At the LDA level, ilmenite-type manganese metastannate (-0.75% biaxial strain in the (0001) plane) (remark: doubtful: the gap is so narrow that the bands may be crossed or inverted) shows a calculated smallest direct gap of 0.175 eV.
According to PBE0, rhombohedral scandium fluoride (R-3c) has a calculated smallest direct gap of 9.431 eV.